Calculated properties

r²SCAN+rVV10 gives Sc(NO3)3 (#14) a bulk interlayer spacing of 10.74 Å and a min. interlayer contact length of 2.80 Å.